Simulation summary

Within r2SCAN+rVV10, trigonal Li2VO2 (lithium vanadium oxide) [P-3m1] is found to have a formation energy per atom of -2.10 eV/atom.
monoclinic RbMn2CrO6 (rubidium manganese chromium oxide) [C2/m] was studied in r2SCAN, where its formation energy per atom equals -2.14 eV/atom.
rhombohedral AgNbF6 (silver niobium fluoride) [R-3] was studied in r2SCAN+U, where its formation energy per atom equals -2.87 eV/atom.
Within r2SCAN, monoclinic Na2HfS3 (sodium hafnium sulfide) [C2/m] is found to have a formation energy per atom of -1.72 eV/atom.
Experiment gives IrF6 (phase not stated) a formation enthalpy of -580 kJ/mol, or -0.859 eV/atom. Within HSE06, rhombohedral IrF6 (iridium fluoride) [R-3] is found to have a formation energy per atom of -1.49 eV/atom.
Within r2SCAN, orthorhombic Y12Ru2Cu2Ag3 intermetallic [Immm] is found to have a formation energy per atom of -0.20 eV/atom.
rhombohedral AuVS2 (gold vanadium sulfide) [R-3m] was studied in r2SCAN, where its formation energy per atom equals -0.82 eV/atom.
Within HSE06, cubic Na3HTe [Pm-3m] is found to have a formation energy per atom of -0.73 eV/atom.